Simulation summary

Ag2 Pd1 Sn1 (Pm, monoclinic), (100) biaxial strain, ε = -1% by LAK => density of states within about 0.2 eV of the Fermi level 0.332 states/eV per atom
Li2PtH4 (I4/mmm) by MACE-MPA-0 (machine-learned potential) => bulk modulus 40 GPa
ScInYGaN4 (P2/m), -1.6% uniaxial strain along [100] by LDA (VWN) => calculated smallest direct gap 0.233 eV
Ba1 Ca1 Hf2 O6 (Pm, monoclinic) by RPBE => hole mass (harmonic mean over directions) 1.701 m_e